Calculated properties

According to DFT (r2SCAN), an Au-on-Si substitution in 3C-SiC (F-43m, cubic) has a shortest Au–C separation, defect charge +1 of 2.10 Å, an off-center displacement of Au (charge state +1) of 0.01 Å, a shortest Au–C separation, defect charge 0 of 2.13 Å, an off-center displacement of Au (charge state 0) of 0.01 Å, a shortest Au–C separation, defect charge -1 of 2.13 Å and an off-center displacement of Au (charge state -1) of 0.01 Å.
According to DFT (r2SCAN), substitutional Au in diamond (C) has a shortest Au–C separation, defect charge +2 of 1.89 Å, an off-center displacement of Au (charge state +2) of 0.06 Å, a shortest Au–C separation, defect charge -1 of 1.87 Å, an off-center displacement of Au (charge state -1) of 0.10 Å, a shortest Au–C separation, defect charge -2 of 1.90 Å and an off-center displacement of Au (charge state -2) of 0.05 Å.